When NaScW2O8 (space group P-3m1, no. 164) is calculated with DFT-PBEsol, the energy of formation is -2.5 eV per atom.

We ran LAK on Mo4Pd5Pt3 (space group C2) (remark: doubtful: it includes the strain energy of another functional's geometry) and found that its energy of formation is -0.1 eV per atom.

We ran DFT-r2SCAN on Y3MnAl3Ga2 (space group P-62m, no. 189) and found that its energy of formation is -0.6 eV per atom.

When YCr2AlO6 (space group R3, no. 146) is calculated with DFT-r2SCAN, the energy of formation is -2.9 eV per atom.

Experimentally, SnS (Pnma) has a formation enthalpy of -0.518 eV/atom (298 K). We ran MACE-MPA-0 (machine-learned potential) on SnS (space group I4/mmm, no. 139) and found that its energy of formation is -0.4 eV per atom.

When Li3AsS3Te (space group R3m, no. 160) is calculated with MACE-MPA-0 (machine-learned potential), the energy of formation is -0.7 eV per atom.

We ran DFT-PBE on Fe2Tl2As (space group Fmm2, no. 42) and found that its energy of formation is 0.4 eV per atom.

We ran DFT-r2SCAN on Ti4SiC2N3 (space group R3m, no. 160) and found that its energy of formation is -1.2 eV per atom.

When Zr4CdC3 (space group P63/mmc, no. 194) is calculated with PET-OMAD-S (machine-learned potential), the energy of formation is -0.8 eV per atom.

We ran DFT-HSE06 on V3BC3 (space group Imm2) and found that its energy of formation is -0.1 eV per atom.

When Hf2SiPTe2 (space group P-4m2, no. 115) is calculated with MS1 (remark: doubtful: it includes the strain energy of another functional's geometry), the energy of formation is -0.8 eV per atom.

When HgBe6Te7 (space group I-4m2, no. 119) is calculated with DFT-PBEsol, the energy of formation is -0.3 eV per atom.